First-principles data

When the Ag3 Cu1 (0001) surface in P6₃/mmc (d_slab = 9.1 Å) is calculated with SG4, the work function Φ is 4.47 eV.

When the H4 N2 Sr1 (001) surface in I4₁/amd (d_slab = 10.9 Å) is calculated with HSE, the ionization potential is 4.75 eV.

We ran HSE on the (110) surface of MnP-type IrSi in Pnma (9.8 Å film) and found that its density of states within about 0.2 eV of the Fermi energy is 0.223 states/eV per atom.

We ran HISS on the Ni4 Pt5 (001) surface in C2/m (d_slab = 7.6 Å) (remark: doubtful) and found that its work function Φ is 4.66 eV.